non-crystalline Si4O5N2, one triplet O2 molecule, at one cell's bottleneck, in a ring of 7 Si, 2 N and 5 O atoms, centred 2.02 Å from the nearest atom of the undisturbed glass, closest contact O to N 2.32 Å; r2SCAN+rVV10 (remark: not checked against measurements; a learned potential made the glass; the search can miss sites where the gas takes an electron or reacts); activation energy for permeation, from the gas phase to the top of the easiest path through the glass 2.03 eV; diffusion barrier (highest point on the lowest-barrier path through the glass, relative to the lowest-energy site) 2.29 eV; ZPE-corrected minus uncorrected permeation barrier 0.06 eV